a-Si₃N₄ with an areal density of 4.3 per nm² for NH₂ and 4.3 per nm² for NH, reaction N-H* + Ru(EtCp)2 → N-Ru(EtCp)* + EtCpH (Ru(EtCp)2 = bis(ethylcyclopentadienyl)ruthenium) at a full inhibitor layer of CF3COOH (bound by CF3COOH + NH2* → C2O2F3* + NH3; 3.4 per nm²), less one molecule per cell,, 1.16 nm² supercell, gas pressure 10 Pa by transition-state theory on HSE06-D3(BJ)//r²SCAN+rVV10 (remark: not checked against measurements; its edge-sharing tetrahedra may be unusually reactive; one patch of a glass that a learned potential made; the slab has a lower form; with estimated vibrations) => lg(r_net / s⁻¹) per site, competing pathways excluded, T = 150 °C -30.4, lg(r_net / s⁻¹) per site, competing pathways excluded, T = 250 °C -24.9, lg(r_net / s⁻¹) per site, competing pathways excluded, T = 350 °C -21.1
an isolated pair of neutral Ca and Cu atoms, lowest electronic state found, spin-unrestricted by scalar-relativistic r²SCAN => ⟨S^2⟩ at 0.2 Å separation 8.76, ⟨S^2⟩ at 0.25 Å separation 0.75, ⟨S^2⟩ at 0.3 Å separation 0.75, ⟨S^2⟩ at 0.35 Å separation 0.75, ⟨S^2⟩ at 0.4 Å separation 0.75, ⟨S^2⟩ at 0.45 Å separation 0.77
a-InGaZnO₄ at a low density of 4.75 g/cm³, O atom (bonded to 2 In and 1 Ga at 1.90 to 2.12 Å), melt-quench model no. 4, without defects by HSE06 on r²SCAN geometries (remark: such values missed their lab check; a learned potential made the glass) => electric quadrupole coupling constant C_Q of the O-17 nucleus 5.90 MHz
pristine NiAl(110), surface Al atom (bonded to 6 Ni and 2 Al, and to O of the adsorbate; 0.4 Å above the adsorbate-free surface's top heavy atom) beside intact adsorbed SiMe3(OMe), 1.08 nm⁻² coverage by RPBE ΔSCF on r²SCAN+rVV10 geometries (remark: its lab check passed, but had no case like this) => XPS chemical shift of Al 2p3/2 from the substrate component 0.44 eV
gas-phase dissociation n-C4F9⁺ → n-C3F7⁺ + CF2, parent molecule: nonafluorobutyl radical by ωB97M-V//ωB97X-D3(BJ) (remark: not checked against measurements) => dissociation energy (T = 0 K) 2.34 eV
amorphous SiO2 with 4.1 Si-CH3 per nm², C atom (in a molecule with no bond to the surface; bonded to 3 H and C; one of 3 alike) of intact adsorbed GaEt3, coverage 0.69 per nm² by PBEsol ΔSCF on r²SCAN+rVV10 geometries (remark: not checked against measurements; one small patch, and a learned potential made the glass) => C 1s core-level shift (CLS) referenced to the C atom with 3 H and one C as neighbors in an isolated GaEt3 molecule -1.22 eV
Pt(111) (clean surface), reaction Ru(tmm)(CO)3 → C7H5O3Ru* + H* (by C-H scission; Ru(tmm)(CO)3 = tricarbonyl(trimethylenemethane)ruthenium) at a full inhibitor layer of ethanol (bound by EtOH → C2H5O* + ½ H2; 4.2 per nm²), 1.67 nm² supercell by rev-vdW-DF2//r²SCAN+rVV10 (remark: not checked against measurements; the reference layer relaxed to a lower form) => E_TS − E(separated reactants) 1.59 eV, E_TS − E_IS, with the adsorbed state as initial state (IS) 1.97 eV, shift of the transition-state energy by the inhibitor, inhibited less uninhibited surface, each at its best site 3.92 eV, final-state energy with products adsorbed, relative to reactants at infinite separation 1.10 eV
loss of one H atom from adsorbed HCOOH to the Mo(110) surface, leaving COOH* and H*, at a fluorine precoverage of 10.7 atoms per nm², surface cell area 1.12 nm² by harmonic transition-state theory on rev-vdW-DF2 (remark: this method missed its lab check on clean surfaces' barriers; the layer has a lower arrangement that the search missed; the barrier may be too high, as the path starts above the reactants' lowest state; the layer rearranges into a higher form than its reference, and a lower one may exist; any barrier to entering the layer is left out) => log10(s_r) at 300 °C, with s_r the reactive sticking coefficient without blocking by the layer 0.0
the aqueous cleavage of the B-O bond of B(OH)F-OSi(OH)3 (a cluster model of borosilicate glass) by HF with H3O⁺, 3 further explicit waters, etchant at 1 mol/L, its parts already together, associative path by r²SCAN-D4/SMD//B3LYP-D4 (remark: this method missed its lab check) => reactant-complex free energy at 25 °C, referenced to the free reactants 17.6 kJ mol⁻¹, Gibbs energy of activation for TS1 measured from the separated reactants (B-F formation and H transfer, 25 °C) 29.2 kJ mol⁻¹, free-energy difference at 25 °C (first intermediate, an adduct, minus separated reactants) 1.8 kJ mol⁻¹, ΔG of TS2 vs. separated reactants (H transfer, 25 °C) 7.9 kJ mol⁻¹, Gibbs free energy of the second intermediate (adduct) relative to the separated reactants at 25 °C 6.9 kJ mol⁻¹, product-complex free energy at 25 °C, referenced to the free reactants -4.5 kJ mol⁻¹
non-crystalline HfO₂ carrying 6.7 OH per nm² of surface, S atom (bonded to H and C, and to Hf of the surface) of intact adsorbed PhSH, 0.84 nm⁻² coverage by r²SCAN on r²SCAN+rVV10 geometries (remark: one small patch, and a learned potential made the glass) => ground-state partial charge on S from Bader analysis 0.06 e, Bader charge of S with the core hole (hole charge included) -0.02 e, adsorbate's uptake of Bader electrons in response to core ionisation (overstates the charge transfer) 0.15
amorphous Al2O3 with 7.2 OH per nm², surface O atom (bonded to 3 Al; accepting an H bond from O; 2.9 Å below the adsorbate-free surface's top heavy atom) beside intact adsorbed Al(NMe2)3, coverage 0.90 per nm² by HSE06 ΔSCF on r²SCAN+rVV10 geometries (remark: its lab check passed, but had no case like this; one small patch, and a learned potential made the glass; the surface is metastable, as it has a lower form; at best metastable, as a reacted form is lower; a bond of the surface opens) => O 1s XPS binding energy referred to the vacuum level of the surface before adsorption and calibrated to a single measured peak 536.14 eV, XPS chemical shift of O 1s from the substrate component 0.15 eV
CH₃ adlayer/HfSi(210) (Si-terminated, b < c < a), surface cell area 1.07 nm² by RPBE//rev-vdW-DF2 (remark: not checked against measurements; at best metastable in rev-vdW-DF2; a forced packing, past saturation) => integral adsorption energy per adsorbate at 13.1 nm⁻² (negative if bound) -0.44 eV
hcp Ru (20-21)[1-210] symmetrical tilt grain boundary containing H, interstitial, 1.39 solute atoms/nm² by LAK + Landauer transport (remark: the same calculation in r2SCAN missed its lab check on pure metals' clean boundaries; may not be converged) => increase in resistance-area product over the clean boundary 0.008 fΩ m², specific resistance 0.474 fΩ m², ⟨R⟩, average electron reflection probability 41.7 %, Landauer–Büttiker conductance per unit area 0.8779 ×10¹⁵ S/m²
lithium tantalate in R3c, LiNbO₃-type, uniaxial compression along [10-10], other stress components relaxed by DFT-PBEsol => compressive Cauchy stress at a compressive strain of 0.8% 1.62 GPa, compressive Cauchy stress at a compressive strain of 2% 4.15 GPa, compressive Cauchy stress at a compressive strain of 4% 8.58 GPa, compressive Cauchy stress at a compressive strain of 6% 13.2 GPa, compressive Cauchy stress at a compressive strain of 8% 18.0 GPa, compressive Cauchy stress at a compressive strain of 10% 23.1 GPa
gas-phase reaction CoCp(CO)(NMe3) → CoCp(CO) + NMe3 by r²SCAN-D4//PBE0-D3(BJ) (remark: this method missed its lab check; a ground state's spin is unsure) => bond-breaking enthalpy at 298 K 59.4 kJ mol⁻¹
hydrogen-terminated silicon (110) with one Si-H bond per top-layer atom, etch step (*Si)(*SiH)2SiH + F2(g) → (*SiH)2SiHF + *SiF (F2 breaking the Si-Si back bond), 1.25 nm² surface cell by RPBE//r²SCAN+rVV10 (remark: not checked against measurements) => E(product) − E(separated reactants) -6.41 eV
monoclinic ZrO₂(001) with a bridging hydroxyl coverage of 7.5 OH/nm², reaction O-H* + MoO2Cl2 → O-MoO2Cl* + HCl (first ligand exchange), 1.07 nm² surface cell by r²SCAN+rVV10 (remark: not checked against measurements) => pre-reaction adsorption energy, negative when bound -2.07 eV, net reaction energy including product desorption, from separated reactants to separated products -1.38 eV, E_rxn with the gaseous product still adsorbed, relative to the separated reactants -1.63 eV, ΔE_des of the gaseous product 0.25 eV
elementary step Ni(acac)2* + H* → Ni(acac)* + acacH* over Ni(111), Hacac: acetylacetone (enol), acac: acetylacetonate by rev-vdW-DF2 (remark: this method missed its lab check; close to its periodic image, so may depend on the cell's size; the saddle is only one stage's, and another may be higher; DFT didn't follow the whole path) => activation barrier with respect to the separately adsorbed reactants 1.18 eV
first transition state in the aqueous cleavage of the Si-C bond of Si(OH)3-CH(SiH3)2 (a cluster model of SiC or SiCO) by F⁻, 3 further explicit waters, etchant at 1 mol/L, associative path; at this point: Si-F forms by ωB97M-V/SMD//B3LYP-D4 => Wiberg bond order between the central Si and the leaving C 0.73, net atomic charge of the silicon centre from intrinsic atomic orbitals 1.80 e, q_IAO(leaving C) -1.29 e, bond order (Wiberg) of the nascent Si–F bond 0.23
gaseous Sn(NHMe)(NEtMe), name: (ethylmethylamido)(methylamido)tin by PBE0-D3(BJ)//ωB97X-D3(BJ) (remark: not checked against measurements) => vertical ionization potential 7.40 eV, adiabatic ionisation energy 7.01 eV, electron affinity E(optimized neutral) − E(optimized anion) 0.32 eV, negative-ion vertical detachment energy 0.69 eV